DFT results

With PBEsol+D3(BJ), we obtain for a 2D form of Sn$_3$S$_5$Se (space group Cm, no. 8) (1 layer) (remark: doubtful) an E$_{vac}$ − E$_{VBM}$ of 6.2 eV.

With DFT (LDA), we obtain for 3R-molybdenum disulfide (space group R3m, no. 160) a conduction-band effective mass of 0.64 m₀. Experiment gives MoS2 (P63/mmc) an electron mass of 0.85 m_e (approximate, electron-doped surface layer, density of order 1e13 cm-2, ARPES).

Calculations on a 2D form of InSb$_3$Se$_3$TeS$_2$ with PET-OMAD-S (machine-learned potential) yield an enthalpy of mixing from the two-dimensional end members InSb$_3$Se$_3$Te$_3$ and InSb$_3$Se$_3$S$_3$ of the same structure type of 28.65 meV per atom.

Calculations on a phosphorus-on-germanium substitution ($\mathrm{P_{Ge}}$) (next to 1 Ge and 3 Sn) in ordered Sn$_{0.5}$Ge$_{0.5}$ (space group P$\bar{3}$m1, no. 164) (25% P) with DFT (r2SCAN) yield a cell parameter a of 4.388 angstrom, a length of lattice vector c of 13.64 angstrom, an average bond length at the dopant site (4 nearest neighbors) of 2.542 angstrom and a volume change per atom of -1.163 %.

With PET-OMat-S (machine-learned potential), we obtain for the (100) surface of AlSc4N5 (space group I4/m) (10.4 Å film) a surface energy γ of 1.6 J m-2.

Calculations on a (010) slab of Li$_3$Zn$_2$SbO$_6$ (space group C2/m, no. 12) (9.0 Å film) with DFT (LDA) yield an average nearest-neighbor distance of 1.980 angstrom, a distance between the top and bottom atomic planes of the slab of 7.250 angstrom and a separation of the closest pair of atoms of 1.907 angstrom.

Calculations on Si3Ge (space group Imm2) with rSCAN (remark: doubtful: it includes the strain energy of another functional's geometry) yield a formation energy per atom of 0.0 eV/atom.

Calculations on an antimony-on-tin substitution ($\mathrm{Sb_{Sn}}$) (site 1 of 2) in a sheet of TaSn$_3$Se$_8$ (1 in 6) with DFT (r2SCAN) yield an E$_{vac}$ − E$_F$ of 5.6 eV.

Calculations on a (010) slab of IrCo$_2$Al (space group Immm, no. 71) (8.2 Å film) with PW91 yield a DOS within ~0.2 eV of E$_F$ of 1.053 states/eV per atom, a DOS spin polarization near E$_F$ of -47.58 % and a highest spin magnetic moment among all atomic sites of 1.666 μB.

With r2SCAN+rVV10, we obtain for a (0001) slab of RhPd$_2$ (about 14 Å thick ({111} on the underlying cubic axes), with Cu for the outermost Pd) (remark: doubtful) an E$_{vac}$ − E$_F$ of 4.7 eV.

With hybrid DFT (HSE06), we obtain for a (001) slab of titanium dioxide (space group Pnma, no. 62) (9.1 Å film) a theoretical direct band gap of 4.092 eV. Experimentally, bulk TiO2 (anatase, I41/amd) has a smallest direct gap of 3.5 eV.

With DFT (LDA), we obtain for a 2D form of 1T-SnSSe (5 layers) (remark: doubtful) an electron affinity χ of 5.3 eV.

Calculations on a neutral Ga vacancy in Ga2AlAs2P (space group I-4m2) (30-atom cell) with SCAN (remark: doubtful: the moment doesn't fit the electron count, so bands are partly filled on this k-mesh) yield a net spin magnetisation per cell of 2.778 μB and a highest spin magnetic moment among all atomic sites of 0.198 μB.

Calculations on ZrFePdSi2 (space group I-4m2) with DFT (PBEsol) yield a DOS within ~0.2 eV of E$_F$ of 0.552 states/eV per atom.

Calculations on Sn2SeTe (space group R-3m) with PBE+SOC (remark: doubtful: it includes the strain energy of another functional's geometry) yield a formation energy per atom of -0.3 eV/atom.

Calculations on a 2D form of Al$_4$TeSeSO with PBEsol+D3(BJ) (remark: doubtful: it includes the strain energy of another functional's geometry) yield a formation energy per atom of -0.8 eV/atom.

With DFT (PBE), we obtain for Na2SeO (space group P4/mmm) (remark: doubtful: the average over energy may be far from the value at the Fermi level itself, and can even change the other way) a DOS within ~0.4 eV of E$_F$ of 0.539 states/eV per atom.

Calculations on ordered In$_{0.8}$Al$_{0.2}$As (space group R3m, no. 160) with DFT (PBEsol) yield a cell parameter a of 4.249 angstrom and a length of lattice vector c of 52.04 angstrom.

Calculations on a (0001) slab of Mg$_3$Au (space group P6$_3$/mmc, no. 194) (12.9 Å film) with DFT (PBE) yield a surface energy γ of 0.9 J m-2.

Calculations on a neutral oxygen vacancy ($\mathrm{V_{O}}$) in bixbyite indium oxide (40-atom cell, In-rich) with DFT (r2SCAN) yield a formation energy E$_f$ of 1.2 eV.

Calculations on CuAg7O4 (space group R-3m) with DFT (PBE) yield a cell parameter a of 6.999 angstrom and a length of lattice vector c of 15.11 angstrom.

Calculations on a hafnium-on-zirconium substitution ($\mathrm{Hf_{Zr}}$) in Sr$_2$Zr$_2$Ir$_4$Ga (space group C2/m, no. 12) (25% Hf) with DFT (PBE) yield a DOS within ~0.4 eV of E$_F$ of 0.612 states/eV per atom.

Calculations on TiBrCl (space group P4/nmm, no. 129) with SevenNet-l3i5 (machine-learned potential) (remark: without LO-TO splitting) yield a highest phonon wavenumber at q = 0 (without LO–TO splitting) of 228 cm^-1.

With SevenNet-0 (machine-learned potential), we obtain for ordered In$_{0.25}$Ga$_{0.75}$P$_{0.5}$Sb$_{0.5}$ (space group Cm, no. 8) a Hill shear modulus of 18.39 GPa, an E$_{Hill}$ of 48.97 GPa, a maximum phonon frequency at Γ (simulation cell) of 322.8 cm^-1, a Hill-averaged Poisson ratio of 0.331, a theoretical Vickers hardness (H$_v$, empirical model) of 2.777 GPa and a longitudinal wave speed c$_L$ in a polycrystal of 3.838 km/s.

Calculations on a neutral magnesium vacancy ($\mathrm{V_{Mg}}$) in perovskite potassium magnesium hydride (40-atom cell, from the pure elements) with DFT (PBE) (remark: doubtful: it includes the strain energy of another functional's geometry) yield a formation energy E$_f$ of 5.4 eV.

With DFT (LDA), we obtain for YAgF$_4$ (space group R$\bar{3}$m, no. 166) a conduction-band effective mass of 0.59 m₀.

With DFT (PBEsol), we obtain for a (001) slab of orthorhombic sodium tetrafluoroborate (3.5 Å film) an electron affinity χ of 1.5 eV.

With DFT (PBEsol), we obtain for an iodine-on-selenium substitution ($\mathrm{I_{Se}}$) (next to 2 Sn and 1 Ti) in a sheet of ZrTiSnSe$_6$ (16.7% I) a cell parameter a of 3.731 angstrom, a lattice constant b of 19.83 angstrom, an out-of-plane distance between the outermost atoms of 3.541 angstrom, an average bond length at the dopant site (3 nearest neighbors) of 3.019 angstrom and a relative change in area per atom of 3.573 %.

With DFT (LDA), we obtain for ordered Sn$_{0.125}$Ge$_{0.875}$Se$_{0.625}$S$_{0.375}$ (space group Pm, no. 6) a conduction-band effective mass of 0.24 m₀.

With DFT (r2SCAN), we obtain for ordered Al$_{0.5}$In$_{1.5}$PO$_5$ (space group P1, no. 1) (remark: doubtful) a reciprocal of the direction-averaged inverse hole effective mass of 2.849 m₀.

With DFT (r2SCAN), we obtain for ordered Ta$_{0.5}$Nb$_{0.5}$V$_2$N$_3$ (space group Amm2, no. 38) a DOS within ~0.4 eV of E$_F$ of 0.282 states/eV per atom and an alloy formation enthalpy from the P$\bar{6}$2m parent compounds TaNb$_5$N$_6$ and TaV$_5$N$_6$ of 10.48 meV per atom.

With GFN1-xTB (tight binding), we obtain for neutral germanium on the silicon site ($\mathrm{Ge_{Si}}$) (site 4 of 5) in ordered Ge$_{0.5}$Si$_{2.5}$N$_4$ (space group Pm, no. 6) (28-atom cell) a theoretical widest band gap in the vicinity of the Fermi level of 3.920 eV and a theoretical HOMO-LUMO gap of 3.920 eV.